Calculated properties

monoclinic Mg8NiAu2 in C2/m, monoclinic by r²SCAN => mean net atomic charge of Mg from Bader analysis 1.44 e, mean net atomic charge of Ni from Bader analysis -4.27 e, mean net atomic charge of Au from Bader analysis -3.62 e
Na3ThBr7 in Cm by r2SCAN+rVV10 => number of 6d electrons per thorium atom in filled states 2.1, number of 5f electrons per thorium atom in filled states 0.6, band center ε_5f − E_VBM of occupied Th states -1.08 eV, number of 4p electrons per bromine atom in filled states 5.5, band center ε_4p − E_VBM of occupied Br states -1.31 eV
rhombohedral SrLaRh in R-3m, rhombohedral by r2SCAN+rVV10 => unscreened free-carrier plasma energy ħω_p 2.46 eV, first (lowest) plasmon energy 10.08 eV, solar absorptance of an opaque sample 49 %, daylight transmittance of a 10 nm film 33 %, bandwidth of hyperbolic dispersion 0.00 eV, average interband ε₂ between 800 and 2500 nm 27
triclinic NiC8H12S4 in P-1, triclinic by r2SCAN+rVV10 => band center ε_3p − E_VBM of occupied S states -3.49 eV
orthorhombic Sr2ScAlSe5 in Cmc21, orthorhombic by r2SCAN+rVV10 => splitting of the top two valence bands 0.00 eV
monoclinic CaGd2B10O19 in C2, monoclinic by r²SCAN => number of 2p electrons per oxygen atom in filled states 4.9, band center ε_2p − E_VBM of occupied O states -3.09 eV
Y2Au6In in C2/m by r²SCAN => real part of the dielectric constant at a wavelength of 633 nm -7.5, Im(ε) at 633 nm 18
Fe5Si in Cmmm by r²SCAN => mean atomic volume 12 Å^3/atom
Sr2AgAuSb2 in P-6m2 by r2SCAN+rVV10 => mean net atomic charge of Sr from Bader analysis 1.45 e, mean net atomic charge of Ag from Bader analysis -0.40 e, mean net atomic charge of Au from Bader analysis -0.88 e, mean net atomic charge of Sb from Bader analysis -0.81 e
orthorhombic Zr2PtAl in Amm2, orthorhombic by r²SCAN => worst-axis ρ0λ 19.1 ×10⁻¹⁶ Ω m²
monoclinic GeCl2·2H2O in P21/c, monoclinic by r2SCAN+rVV10 => number of 4s electrons per germanium atom in filled states 1.8, band center ε_4s − E_VBM of occupied Ge states -4.77 eV, number of 4p electrons per germanium atom in filled states 1.3, band center ε_4p − E_VBM of occupied Ge states -2.40 eV, number of 2p electrons per oxygen atom in filled states 4.9, band center ε_2p − E_VBM of occupied O states -5.16 eV
C16H20O3S in Cc by r2SCAN+rVV10 => effective mass mn* for electrons 2° away from the a axis 1.6 m_e, effective electron mass at 2° to the ab-plane normal 10 m_e
monoclinic CaCoAs2O7 in P21/c, monoclinic by r2SCAN+U => average Bader volume per Ca atom 11.9 Å³, average Bader volume per Co atom 10.8 Å³, average Bader volume per As atom 7.8 Å³, average Bader volume per O atom 15.1 Å³
tetragonal Y2Mn3FeGe4 in P-4m2, tetragonal by r²SCAN => on-site magnetic moment m_Y -0.04 μ_B, on-site magnetic moment m_Fe 2.68 μ_B
tetragonal K2CaMgF6 in P4/mmm, tetragonal by HSE => computed min. direct gap 8.90 eV, computed energy gap including spin-orbit interaction 8.69 eV
tetragonal MgAg12Al3 in P4/mmm, tetragonal by r²SCAN => reflectance dip wavelength 430 nm, reflectivity at the dip 53 %